DFT results

| Formula | System | Method | Remark | Result |
|---|---|---|---|---|
| Al2O3(0001) (α phase, clean surface) | O atom (bonded to C, and to Al of the surface; accepting an H bond from O) of intact adsorbed acetylacetone (enol), coverage 0.73 per nm² | r2SCAN on r2SCAN+rVV10 geometries | at best metastable, as a reacted form is lower | Bader charge of O (ground state) -1.31 e |
| intermediate formed when Rh(CH2CHCH2)(CO)2 undergoes gas-phase ligand exchange with AlH3 to yield RhH(CO)2 and AlH2(CH2CHCH2) | singlet, with both the old and the new bonds | PW6B95-D3(BJ)//ωB97X-D3(BJ) | not checked against measurements | enthalpy at 298 K relative to the separated reactants -74.5 kJ/mol |